First-principles data

clean (111) surface of platinum, tricarbonyl(trimethylenemethane)ruthenium adsorbed on a full inhibitor layer of pyridine (bound by pyridine → C5H4N* + ½ H2; 4.2 per nm²), less one molecule per cell,, supercell area of 1.67 nm² / r2SCAN+rVV10 (remark: not checked against measurements; it binds more strongly between the inhibitors) / molecular adsorption energy, E(surface + molecule) − E(surface) − E(molecule): -0.61 eV
clean (110) surface of tungsten, HfCl4 adsorbed on a full inhibitor layer of phenylphosphonic acid (bound by PhPO3H2 → PC6H6O3* + ½ H2; 2.0 per nm²), supercell area of 1.48 nm² / r2SCAN+rVV10 (remark: not checked against measurements) / molecular adsorption energy, E(surface + molecule) − E(surface) − E(molecule): -1.51 eV
amorphous Si3N4 with 4.3 × 10¹⁴ F/cm² and 4.3 × 10¹⁴ NH/cm², (1-ethyl-1,4-cyclohexadiene)(ethylbenzene)ruthenium adsorbed, supercell area of 1.16 nm² / r2SCAN+rVV10 (remark: not checked against measurements; crowded by its periodic images; one patch of a glass that a learned potential made; the slab has a lower form) / molecular adsorption energy, E(surface + molecule) − E(surface) − E(molecule): -0.96 eV
(2×1) oxygen-covered Mo(110) surface (½ ML in threefold sites), tetrakis(dimethylamido)hafnium adsorbed on a full inhibitor layer of (dimethylamino)trimethylsilane (bound by SiMe3(NMe2) → SiC3H9* + C2H6N*; 1.1 per nm²), supercell area of 1.82 nm² / r2SCAN+rVV10 (remark: not checked against measurements; it binds more strongly between the inhibitors) / molecular adsorption energy, E(surface + molecule) − E(surface) − E(molecule): -0.86 eV
TiN(100) (clean surface), dicarbonyl(cyclopentadienyl)(ethyl)ruthenium adsorbed on a full inhibitor layer of acetic acid (bound by AcOH → C2H3O2* + ½ H2; 5.6 per nm²), supercell area of 1.78 nm² / optB88-vdW//r2SCAN+rVV10 (remark: not checked against measurements) / molecular adsorption energy, E(surface + molecule) − E(surface) − E(molecule): -0.59 eV
amorphous MoO3 with 4.1 OH per nm² (a model of molybdenum's native oxide), carrying the product of O-H* + Ru(C6H6)(chd) → O-Ru(C6H6)(chd·H)*, H2 adsorbed, supercell area of 1.46 nm² / HSE06-D3(BJ)//r2SCAN+rVV10 (remark: not checked against measurements; one patch of a glass that a learned potential made; the precursor's own reaction is doubtful) / molecular adsorption energy, E(surface + molecule) − E(surface) − E(molecule): -0.17 eV
amorphous HfO2 with 6.7 OH per nm², tetrakis(dimethylamido)hafnium adsorbed on a full inhibitor layer of 1-octanethiol (bound by OctSH + OH* → C8H17S* + H2O; 4.2 per nm²), less one molecule per cell,, 1.19 nm² cell / r2SCAN+rVV10 (remark: not checked against measurements; one patch of a glass that a learned potential made) / molecular adsorption energy, E(surface + molecule) − E(surface) − E(molecule): -0.73 eV
α-cristobalite SiO2(101) with 4.9 NH2 per nm², Mo(CO)6 adsorbed, 1.63 nm² cell / rev-vdW-DF2//r2SCAN+rVV10 (remark: not checked against measurements; the slab has a lower form; the surface is metastable, as it has a lower form) / molecular adsorption energy, E(surface + molecule) − E(surface) − E(molecule): -0.38 eV
OH-covered wurtzite CoO(0001) (5.7 bridging OH/nm²) as a model for the native oxide on Co, Hf(NO3)4 adsorbed, supercell area of 1.40 nm² / HSE06-D3(BJ)//r2SCAN+rVV10 (remark: not checked against measurements; includes a rearrangement of the surface; the adsorbed molecule has a nearly broken bond) / molecular adsorption energy, E(surface + molecule) − E(surface) − E(molecule): -2.77 eV
clean (111) surface of copper, HfCl4 adsorbed on a full inhibitor layer of phenylphosphonic acid (bound by PhPO3H2 → PC6H6O3* + ½ H2; 4.7 per nm²), less one molecule per cell,, supercell area of 1.48 nm² / r2SCAN+rVV10 (remark: not checked against measurements; it binds more strongly between the inhibitors) / molecular adsorption energy, E(surface + molecule) − E(surface) − E(molecule): -0.62 eV
clean (001) surface of C54-TiSi2, H2 adsorbed on a full inhibitor layer of 3-hexyne (bound by hexyne → C6H9* + H*; 2.6 per nm²), supercell area of 1.57 nm² / rev-vdW-DF2//r2SCAN+rVV10 (remark: r2SCAN+rVV10 missed its lab check on layers' densities and losses; the slab has a lower form) / molecular adsorption energy, E(surface + molecule) − E(surface) − E(molecule): -0.09 eV
amorphous Al2O3 with 7.2 OH per nm², MoCl5 adsorbed on a full inhibitor layer of octylphosphonic acid (bound by OctPO3H2 → OctPO3H2*; 4.5 per nm²), less one molecule per cell,, 1.11 nm² cell / HSE06-D3(BJ)//r2SCAN+rVV10 (remark: not checked against measurements; one patch of a glass that a learned potential made; the reference layer relaxed to a lower form; the slab has a lower form) / molecular adsorption energy, E(surface + molecule) − E(surface) − E(molecule): -1.11 eV